Simulation summary

[r2SCAN+rVV10] BaAu₂P₄(001)/CaO(100) junction: shortest nearest-neighbour distance across the interface = 1.74 angstrom
[r2SCAN+rVV10] P-6m2 MoP(0001) on Pcca BiGaO3(001), fit 2: shortest nearest-neighbour distance across the interface = 2.02 angstrom, interface dipole (ID) = -0.885 eV